Calculated properties

* tetragonal Ba₂AgCuS₂F₂ (space group No. 115): DFT-r2SCAN mean Bader charge on silver atoms 0.28 e, mean Bader charge on barium atoms 1.59 e, mean Bader charge on copper atoms 0.43 e, mean Bader charge on sulfur atoms -1.10 e, mean Bader charge on fluorine atoms -0.85 e
* monoclinic Y₃Mg₇ intermetallic (space group No. 12): DFT-r2SCAN Mg–Mg nearest-neighbor distance 3.11 angstrom, minimum yttrium–magnesium bond distance d_min 3.14 angstrom
* tetragonal Nb₂VW intermetallic (space group No. 123): DFT-r2SCAN mean Bader atomic volume of niobium 16.2 Å3, mean Bader atomic volume of vanadium 13.1 Å3, mean Bader atomic volume of tungsten 20.8 Å3
* cubic Co₂₄Pt₅ intermetallic (space group No. 217): r²SCAN + spin-orbit coupling spin magnetization 1.62 T
* tetragonal Rb₂Sc₂As₂O (space group No. 139): r²SCAN+rVV10 n-type DOS effective mass 0.95 m0, 300 K effective density of conduction-band states N_C 2.3e+19 cm⁻³, energy separation to the next conduction band 1.13 eV, effective mass (holes) 1.3 m0, hole DOS effective mass 5.2 m0, effective DOS N_v (T = 300 K) 3e+20 cm⁻³
* tetragonal Ba₂RhPd₃Sn₄ intermetallic (space group No. 115): DFT-r2SCAN reflectance (λ = 450 nm) 40 %, reflectance (λ = 550 nm) 59 %, reflectance (λ = 633 nm) 62 %, reflectance (λ = 650 nm) 62 %
* monoclinic AgInO(SO₄) (space group No. 15): DFT-HSE06 computed E_g^dir 3.55 eV, computed E_g (with SOC) 3.37 eV
* monoclinic La₃RhGa intermetallic (space group No. 12): DFT-r2SCAN Re ε_r at 633 nm wavelength -2.4, imaginary permittivity ε″ at 633 nm 21